| compound | space group | case | method | remark | result |
|---|---|---|---|---|---|
| Mn3Ga4 | R-3m | (0001) surface plane, d_slab = 6.5 Å | HSE | - | net magnetic moment μ 1.61 μB per atom |
| Ti2Ir9Co | P4/mmm | Ru substituting for Ir (site 1 of 4), 1 in 36 | r²SCAN | not the ground state | DOS near E_F (about ±0.4 eV) 0.746 states/eV per atom; spin polarisation near the Fermi level 3.28 %; net μ_spin per cell 11.75 μ_B; maximum spin magnetic moment on a single atom 2.007 μ_B |
| NiCo3B2 | Fmm2 | - | GGA-PBEsol | - | net magnetic moment μ 0.39 μB per atom |
| LiAuH2 | R-3m | (11-20) surface plane, d_slab = 7.8 Å | r²SCAN | - | IP 4.92 eV |
| Zr4NbN4 | I4/m | (100) surface plane, d_slab = 14.1 Å | r²SCAN | - | specific surface energy 2.16 J/m^2 |
| Pb3Se2Te | P2/m | - | HSE | - | computed direct band gap 0.622 eV |
| Mg3In | P6_3/mmc | lead atom occupying an indium lattice site, sublattice concentration 1/12 | GGA-PBEsol | - | DOS near E_F (about ±0.4 eV) 0.434 states/eV per atom |
| Mn2Fe2Co | R-3m | - | r²SCAN | - | DOS near E_F (about ±0.2 eV) 1.413 states/eV per atom; G_Hill 159.5 GPa; Young's modulus E in the Hill approximation 407.6 GPa; single-crystal elastic constant C11 577.6 GPa; single-crystal elastic constant C12 198.0 GPa; single-crystal elastic constant C13 145.3 GPa |